Computed values

[r2SCAN+rVV10] monoclinic Hf0.5Zr0.5O2 (P21/c), on a (011) polar-phase template at 0% epitaxial strain, in its own energetically favored orientation, one Hf16Zr16O64 quasirandom configuration: effective coordination number of Hf = 6.3, mean bond length of Hf = 2.134 Å, effective coordination number of Zr = 6.3, mean bond length of Zr = 2.148 Å, effective coordination number of O = 3.2, mean bond length of O = 2.145 Å
[RPBE//r2SCAN+rVV10] NiAl(110) with 1.1 Br per nm² on its terrace, etch step *NiBr + *Br → NiBr2(g) (the Ni is an adatom, and takes Br from the terrace), 0.92 nm² cell (remark: not checked against measurements; the open-shell product is less sure): reaction energy (to the separated products) = 1.69 eV, desorption energy of the gaseous product = 1.78 eV, desorption energy of the gaseous product (from its lowest adsorbed form found) = 1.88 eV
[LDA] wurtzite GaN with Sc on 25% of the cation sites, with the dopants confined to every second basal plane, stress-free, Ga36Sc12N48 cell, single domain (remark: not checked against measurements): piezoelectric constant e33 = 1.22 C/m², piezoelectric constant e31 = -0.46 C/m², piezoelectric constant e15 = -0.33 C/m², piezoelectric constant e31,f of a clamped film = -0.96 C/m²
[HSE06] β-Ga2O3 (C2/m), P at the O position, 3-fold O site with 2 tetrahedral Ga neighbors, q = +1, P off-center after relaxation: distance from P to O (the nearest O among the neighbors of P and of its starting site) = 1.71 Å, stretching force constant between P and O (the nearest O among the neighbors of P and of its starting site) = 15.6 eV/Å², distance from P to Ga (the 2 nearest Ga among the neighbors of P and of its starting site) = 2.22 Å, stretching force constant between P and Ga (the 2 nearest Ga among the neighbors of P and of its starting site) = 13.2 eV/Å², distance from P to Ga (the 3rd nearest Ga among the neighbors of P and of its starting site) = 2.24 Å, stretching force constant between P and Ga (the 3rd nearest Ga among the neighbors of P and of its starting site) = 12.3 eV/Å²
[harmonic transition-state theory on r2SCAN+rVV10//rev-vdW-DF2] SiHOC(CH3)(CHC(CH3)(O))* → acac* + SiH* on Ru(0001), acac: acetylacetonate (remark: the same calculation in rev-vdW-DF2 missed its lab check on barriers): log10 of the forward rate constant in s⁻¹ (200 °C) = 8.0, log10 of the forward rate constant in s⁻¹ (300 °C) = 8.9, log10 of the forward rate constant in s⁻¹ (400 °C) = 9.6, log10 of the backward rate constant in s⁻¹ (300 °C, per site at unit coverages) = 8.2
[r2SCAN + spin-orbit coupling + Boltzmann transport with a constant mean free path] LuZnSn2 (P4/nmm), crystal structure from r2SCAN (remark: not checked against measurements): transverse orbital magnetoresistance Δρ/ρ (averaged over three axes, with field times mean free path at 100 T nm) = 2.7 %, transverse orbital magnetoresistance Δρ/ρ (averaged over three axes, with field times mean free path at 1000 T nm) = 66 %, longitudinal orbital magnetoresistance Δρ/ρ (averaged over three axes, with field times mean free path at 100 T nm) = 1.6 %, longitudinal orbital magnetoresistance Δρ/ρ (averaged over three axes, with field times mean free path at 1000 T nm) = 35 %
[unimolecular rate theory on r2SCAN-D4//PBE0-D3(BJ)] gaseous Ru(chd)(CO)3, 10 Pa in 100 Pa of N2, chd: 1,3-cyclohexadiene (remark: the same calculation in ωB97M-V missed its lab check on main-group rates; faster routes may be missing): log10 of an upper bound on the total one-step unimolecular decomposition rate in s⁻¹ (100 °C) = -7.0, log10 of an upper bound on the total one-step unimolecular decomposition rate in s⁻¹ (200 °C) = -1.6, log10 of an upper bound on the total one-step unimolecular decomposition rate in s⁻¹ (300 °C) = 1.9, log10 of an upper bound on the total one-step unimolecular decomposition rate in s⁻¹ (400 °C) = 4.3, temperature at which an upper bound on the total one-step unimolecular decomposition rate reaches 0.01 s⁻¹ = 190 °C
[PBE0-D3(BJ)//ωB97X-D3(BJ)] electron attachment to an isolated SiF2(OH)2 molecule with dissociation into neutral SiF2(OH) and the OH⁻ anion (remark: not checked against measurements): thermochemical threshold energy at 0 K = 4.10 eV
[a collision-limit estimate on ωB97M(2)//PBE0-D3(BJ)] the gas-phase reaction SbI3 → SbI2 + I (remark: not checked against measurements): log10 of an upper bound on the high-pressure rate constant in s⁻¹ (200 °C) = -5.1, log10 of an upper bound on the high-pressure rate constant in s⁻¹ (300 °C) = -1.2, log10 of an upper bound on the high-pressure rate constant in s⁻¹ (400 °C) = 1.5
[LAK + Landauer transport] CSL Σ=3 asymmetric tilt boundary in fcc Ir, with (11-1) of one grain facing (-1-15) of the other and a common [1-10] tilt axis (remark: the same calculation in r2SCAN missed its lab check): specific resistance = 0.517 fΩ m², mean electron reflection probability (incident from the (11-1) grain) = 48.0 %, mean electron reflection probability (incident from the (-1-15) grain) = 51.9 %, Landauer conductance per area = 0.9653 ×10¹⁵ S/m²
[RPBE//rev-vdW-DF2] AlH(CH3) adsorbed on Al-terminated RuAl(100) precovered with 16.7 O per nm², 1.07 nm² cell (remark: the same calculation in rev-vdW-DF2 missed its lab check on clean surfaces; the surface itself rearranges; the layer rearranges into a lower form than its reference; an adsorbed state may be short-lived): formation energy (against Al(s) and CH4(g)) = -1.91 eV
[LAK on r2SCAN geometries] amorphous phase of In-Ga-Zn-O with 3:2:1 cation stoichiometry, Zn atom (bonded to 4 O; to 5 O without the defect; 2.89 Å from the defect) at an O vacancy (charge 0; the missing O was bonded to 2 In and 1 Zn; nearest metals In at 1.6 Å, In at 2.3 Å, Ga at 2.8 Å, Zn at 2.9 Å and Ga at 3.4 Å) (remark: such values missed their lab check; a learned potential made the glass): quadrupole coupling C_Q of ⁶⁷Zn = 43.4 MHz
[binary-encounter-Bethe (BEB) theory on Hartree-Fock orbitals with an ωB97M-V threshold] gaseous NbF, name: niobium monofluoride (remark: not checked against measurements; Hartree-Fock's electronic state may differ from DFT's): total electron-impact ionization cross section at 50 eV = 6.23 Å², total electron-impact ionization cross section at 70 eV = 6.44 Å², total electron-impact ionization cross section at 100 eV = 6.25 Å², total electron-impact ionization cross section at 200 eV = 5.07 Å², total electron-impact ionization cross section at 500 eV = 3.08 Å², total electron-impact ionization cross section at 1000 eV = 1.90 Å²
[r2SCAN] amorphous gallium-zinc oxide (2:1 Ga:Zn), O atom (bonded to 2 Ga and 1 Zn; 3.68 Å from the defect) at an O vacancy (charge +2; the missing O was bonded to 3 Ga; nearest metals Ga at 2.2 Å, Ga at 2.2 Å, Ga at 2.8 Å, Ga at 3.3 Å and Zn at 3.4 Å) (remark: not checked against measurements; a learned potential made the glass; includes a lasting rearrangement of the glass; without the cell's charged background, about 0.2 eV higher per unit of positive charge; with the core hole its sign may differ): initial-state O 1s binding-energy shift (relative to its element's mean in the defect-free film) = 0.12 eV, initial-state O 1s binding-energy shift (relative to the same atom without the defect) = 0.01 eV
[scalar-relativistic LDA] isolated neutral Li–Ca atom pair, b = 0 trajectory on the lowest electronic state found, as a function of relative translational energy (remark: not checked against measurements): distance of closest approach (at 1 eV) = 2.098 Å, distance of closest approach (at 3 eV) = 1.659 Å, distance of closest approach (at 10 eV) = 1.234 Å, distance of closest approach (at 30 eV) = 0.946 Å, distance of closest approach (at 100 eV) = 0.637 Å, distance of closest approach (at 300 eV) = 0.418 Å
[r2SCAN + T-matrix and Boltzmann transport] α-GaN, Er at the Ga position, neutral defect, directionally averaged (remark: this method missed its lab check): lattice thermal conductivity at 300 K (1e17 defects/cm³) = 239 W/(m K), lattice thermal conductivity at 300 K (1e18 defects/cm³) = 230 W/(m K), lattice thermal conductivity at 300 K (1e19 defects/cm³) = 188 W/(m K), lattice thermal conductivity at 300 K (1e20 defects/cm³) = 98.8 W/(m K), lattice thermal conductivity at 300 K (1e21 defects/cm³) = 31.5 W/(m K)
[optB88-vdW//rev-vdW-DF2] reaction NbH2(Cp)* → NbH2* + (Cp)* on Si-terminated NbSi2(10-12) (remark: the same calculation in rev-vdW-DF2 missed its lab check; the surface itself rearranges; the path may rise further; only an estimate, as no saddle converged; further bonds break past the saddle): activation barrier from the adsorbed reactant = 3.21 eV
[transition-state theory on optB88-vdW//r2SCAN+rVV10] H/O/TiN(111) with a full O layer on the next-layer N sites and an H:O ratio of 1:3, H sitting on O, reaction O-H* + Hf(NMe2)4 → O-Hf(NMe2)3* + HNMe2 (with further changes of bonds; Hf(NMe2)4 = tetrakis(dimethylamido)hafnium), 0.93 nm² surface unit cell, gas-phase pressure of 10 Pa (remark: r2SCAN+rVV10 missed its lab check on sticking probabilities; a lower, reacted state exists; an upper limit; no saddle was found; other bonds change too): log10 of the net rate per site in s⁻¹, ignoring competing reactions (150 °C) = 4.1, log10 of the net rate per site in s⁻¹, ignoring competing reactions (250 °C) = 4.1, log10 of the net rate per site in s⁻¹, ignoring competing reactions (350 °C) = 4.0, log10 of the net rate per site in s⁻¹, ignoring competing reactions (450 °C) = 4.0
[PBEsol ΔSCF on r2SCAN+rVV10 geometries] bare NiSi(010), in the setting Pnma, whose b is the shortest axis, surface Ni atom (bonded to 4 Si, and to Cl of the adsorbate; 0.1 Å above the adsorbate-free surface's top heavy atom) beside intact adsorbed Si2Cl6, coverage 0.89 per nm² (remark: its lab check passed, but had no case like this; the thin slab distorts; the surface is metastable, as it has a lower form; at best metastable, as a reacted form is lower): core-level Ni 2p3/2 binding-energy shift (relative to the substrate's own line) = -0.83 eV
[HSE06 on r2SCAN+rVV10 geometries] vacuum-separated Hf0.5Zr0.5O2 (010) slab containing 6 cation layers and constructed from the monoclinic structure (space group P21/c), bare, with alternating planes of hafnium and zirconium (remark: not checked against measurements): surface energy (mean of both faces) = 1.35 J/m2, energy relative to the bulk monoclinic (P21/c) phase = 374.4 meV per cation, magnitude of the difference between its faces' vacuum levels = 0.02 eV
[CCSD(T)//ωB97X-D3(BJ)] gas-phase ion-pair formation e⁻ + InMe2(nPr) → InMe2⁻ + nPr⁺ (rearranged) + e⁻ (remark: not checked against measurements): thermochemical threshold energy at 0 K = 8.54 eV
[ωB97M-V//ωB97X-D3(BJ)] gas-phase dissociative ionization e⁻ + HfCpMe2 → HfCpMe⁺ + CH3 + 2 e⁻ (remark: not checked against measurements): thermochemical threshold energy at 0 K = 9.19 eV
[rev-vdW-DF2//r2SCAN+rVV10] Si0.5Ge0.5(100)-(2×1) with its dimer atoms each bearing one Cl, etch step (*Si)2(*SiCl)GeCl + Cl2(g) → (*Si)2GeCl2 + *SiCl2 (Cl2 breaking the Ge-Si dimer bond), Ge site with initial d(Ge–Cl) = 2.16 Å and d(Ge–Si) = 2.40, 2.41, 2.46 Å, 1.22 nm² supercell (remark: not checked against measurements; one random arrangement of the alloy): adsorption energy before reaction (negative if bound) = -0.18 eV, reaction energy (from the separated reactants to the product) = -1.43 eV, reaction energy (from the separated reactants to the product, at the best site found) = -1.51 eV
[ωB97M-V without VV10//ωB97X-D3(BJ)] gaseous Ge(vinyl), name: vinylgermanium (remark: not checked against measurements): mean static electronic polarizability = 10.4 Å³